ScGaSi (Cmcm) by DFT (r2SCAN) → ε_2 at 0.5 eV excluding the intraband (Drude) term 66, ε_2 at 0.75 eV excluding the intraband (Drude) term 54, ε_2 at 1 eV excluding the intraband (Drude) term 34, ε_2 at 1.25 eV excluding the intraband (Drude) term 27, ε_2 at 1.5 eV excluding the intraband (Drude) term 20, ε_2 at 2 eV excluding the intraband (Drude) term 22
V-Pt-Al compound VPt6Al (P4/mmm) by DFT (r2SCAN) → C11 360 GPa, C12 197 GPa, C13 199 GPa, C33 358 GPa, C44 118 GPa, C66 122 GPa